DFT results

Formula; Functional; Remark; Result
InAs/Al₀.₂₅Ga₀.₇₅Sb heterostructure, strained to In₀.₁₂₅Ga₀.₈₇₅Sb (001); HSE06 with spin–orbit coupling; -; "barrier height for electrons going from InAs to Al₀.₂₅Ga₀.₇₅Sb 1.036 eV; barrier height for holes going from InAs to Al₀.₂₅Ga₀.₇₅Sb -0.428 eV; computed bandgap of InAs 0.182 eV; computed bandgap of Al₀.₂₅Ga₀.₇₅Sb 0.791 eV"
RbNdS₂(10-14) with an Ag₂F(01-11) overlayer; r2SCAN+rVV10; -; "smallest cross-interface atomic separation 2.31 Å; interface dipole potential 1.08 eV"
K₂PdCl₄(001) with a Ru(0001) overlayer; r2SCAN+rVV10; -; "smallest cross-interface atomic separation 3.14 Å; interface dipole potential 1.15 eV"
Au(001) on LiTaO3(11−20) (lithium niobate structure); r2SCAN+rVV10; -; interfacial spacing d 2.01 Å
WSi2 on BeTe(001); r2SCAN with HSE06 band edges; "this method failed a lab check: a barrier's change between two contacts on one III–V crystal; this method failed a lab check: a barrier's change between two nitrides or other such compounds on Si or Ge"; "n-SBH 1.73 eV; p-SBH 0.68 eV"
LaAlO₃/YGaO₃ heterostructure, strained to LaAlO₃ (001); a dielectric-dependent hybrid with spin–orbit coupling; this method failed a lab check: barrier for electrons; barrier height for electrons going from LaAlO₃ to YGaO₃ 0.637 eV
Ca₂GeO₄(010) grown on HfO₂(011) [Pbca]; r2SCAN+rVV10 with HSE06 band edges; -; "barrier height for holes going from Ca₂GeO₄ to HfO₂ 0.12 eV; barrier height for electrons going from HfO₂ to Ca₂GeO₄ -0.44 eV"
amorphous Sr₀.₇Si₀.₃O₀.₇₉N₀.₃₄/GaN insulator-semiconductor interface; dielectric-dependent PBE0; a learned potential made the glass; computed Eg (insulator) 3.951 eV
P-4m2 AlGaAs2(100) [zincblende (110)] on P-1 Nb2Se9(010); r2SCAN+rVV10; -; "work of separation per unit area 0.68 J/m²; smallest cross-interface atomic separation 2.41 Å; interface dipole potential -0.11 eV"
CaAl₄O₇(100) with a TaO₂(110) overlayer; r2SCAN+rVV10; this method failed a lab check: work of separation; work of separation per unit area 1.28 J/m²
W(110) on a W-terminated CuAl2-type W₂B(001) substrate; r2SCAN+rVV10; -; "interface separation energy 6.50 J/m²; effective work of adhesion min(W_sep, 2γ_metal) 6.50 J/m²; contact angle (CA) 49 °; interfacial spacing d 2.26 Å"
Nb₃Pb contact to AlGaN₂(000-1); r²SCAN; -; γ_int 0.11 J/m²
Fd-3m YNi2(100) on I4/mcm TlInSe2(110); r2SCAN+rVV10 with HSE06 band edges; this method failed a lab check: a barrier's change between two metals on one substrate; p-SBH 0.98 eV
Rh₂P(110) with an YH₂(111) overlayer; r2SCAN+rVV10; -; "work of separation per unit area 2.41 J/m²; smallest cross-interface atomic separation 1.71 Å; contact potential -1.98 eV"
In₀.₀₆₂₅Ga₀.₉₃₇₅N/Al₀.₂₅Ga₀.₇₅N heterostructure, strained to GaN (0001); HSE06 with spin–orbit coupling; this method failed a lab check: barrier for holes; barrier height for holes going from In₀.₀₆₂₅Ga₀.₉₃₇₅N to Al₀.₂₅Ga₀.₇₅N 0.260 eV
amorphous Si₀.₈Zr₀.₂O₂/Si insulator-semiconductor interface; r2SCAN with hybrid band edges; "a learned potential made the glass; this method failed its lab check"; "conduction band offset (Si₀.₈Zr₀.₂O₂ minus Si) 2.382 eV; valence band offset (barrier for holes from Si into Si₀.₈Zr₀.₂O₂) 5.482 eV"
monolayer SnSe2 on 1T-TaSe2; r2SCAN+rVV10 with HSE06 band edges; this method failed a lab check: a barrier's change between two contacts, against spectra; "n-SBH 0.22 eV; p-SBH 1.215 eV"
Pd on SiGe(001); r²SCAN; -; γ_int -3.49 J/m²
Pm-3m LaB6(111) on P-3m1 CaMg2As2(0001); r2SCAN+rVV10 with HSE06 band edges; this method failed a lab check: a barrier's change between two metals on one substrate; "n-SBH 1.11 eV; p-SBH 0.74 eV"
Y3Si5 on Si(111), with segregated H; r2SCAN with HSE06 band edges; this method failed its lab check; "n-SBH 0.26 eV; p-SBH 0.86 eV"
Cmcm CaPtO3(010) on P-421m AgYTe2(100); r2SCAN+rVV10; -; "work of separation per unit area 2.98 J/m²; smallest cross-interface atomic separation 2.05 Å; interface dipole potential 1.63 eV"
P21/c MoO2(010) on Pnma LaGaO3(110); r2SCAN+rVV10 with HSE06 band edges; this method failed a lab check: a barrier's change between two metals on one substrate; "n-SBH 2.21 eV; p-SBH 3.29 eV"
NdS(100) contact on ScPtSb(100); r2SCAN+rVV10 with HSE06 band edges; "this method failed a lab check: a barrier's change between two metals on one substrate; 4f levels left out"; "n-SBH 0.72 eV; p-SBH 0.06 eV"
Pd₂B contact to Si(110); r2SCAN with HSE06 band edges; this method failed its lab check; "n-SBH 0.51 eV; p-SBH 0.61 eV"